Compound	Space group	Method	Mean distance from Se to its 6 nearest neighbours [Å]	Mean distance from S to its 6 nearest neighbours [Å]
Li2MgZrSe2S2	#10	PBEsol	2.656	2.658